Calculated properties

Q: What does ωB97X give for Zn$_{2}$CdHgS$_{3}$Se (space group Amm2, orthorhombic) ((100) in-plane biaxial strain of +0.75%)?
A: The calculated band gap is 5.96 eV.